Simulation summary

Q: What does optB88-vdW on rev-vdW-DF2 geometries give for an ordered monolayer of the alkyne C8H6 (R-C≡CH → RCC* + ½ H2, R = phenyl) on pristine Ir(111) (5.24 molecules per nm², 2 per cell) (remark: not checked against measurements; a thicker slab probably binds a little more strongly)?
A: The reaction energy per molecule (from the uncoated surface and the gas, negative if favourable) is -1.76 eV.